Computed values

rhombohedral ordered Hg0.5Cd0.5 (No. 166); DFT (PBE); density of states within about 0.2 eV of the Fermi energy: 0.355 states/eV per atom; average electron speed at the Fermi level: 12.36 10⁵ m/s